Calculated properties

Compound	Space group	Case	Theory	Result
Te2O3F2	P-1	H at an interstitial site (H_i)	DD-RSH-CAM	transition level (+/-) above E_v 4.58 eV; transition level (+/-) below E_c 1.26 eV
Ba0.875Sr0.125Cu2O2	I41/amd	random-alloy phase	r²SCAN	average volume per atom 16.2 Å³ per atom